DFT results

Task: estimate the r²SCAN with HSE06's shift result for amorphous Ge0.17As0.35Se0.48 (remark: a learned potential made the glass).
Answer: refractive index at 1550 nm 2.905

Task: estimate the r²SCAN with HSE06's shift result for amorphous La0.58Ba0.42O1.29 (remark: a learned potential made the glass).
Answer: theoretical Tauc gap 4.35 eV and refractive index at 633 nm 2.016

Q: What does r²SCAN+rVV10 give for amorphous aluminum silicon oxynitride (Si/(Al+Si) = 0.35, N/(N+O) = 0.48) (remark: a learned potential made the glass)?
A: The density is 3.054 g/cm³, the Young's modulus is 196 GPa, the mean coordination of the cations is 4.24, the mean bond length is 1.806 Å and the formation energy is -2.16 eV/atom.

Task: estimate the r²SCAN with HSE06's shift result for amorphous silicon boron aluminum oxynitride (B/(Si+B+Al) = 0.28, Al/(Si+B+Al) = 0.09, N/(N+O) = 0.46) (remark: a learned potential made the glass).
Answer: theoretical Tauc gap 5.23 eV and refractive index at 633 nm 1.720